Computed values

We ran HSE06 on Ca2TiSiO6 (space group I4/m, #87) and found that its calculated band gap is 4.34 eV.